crystal, symmetry, functional, result
HfSnPtS2Se4, "Cm, monoclinic", r2SCAN+D3(BJ), average nearest-neighbor distance around Sn (CN = 6) 2.650 Å; average nearest-neighbor distance around Hf (CN = 6) 2.625 Å
HfSn2S6, C2/m, r2SCAN+D3(BJ), average nearest-neighbor distance around Sn (CN = 6) 2.567 Å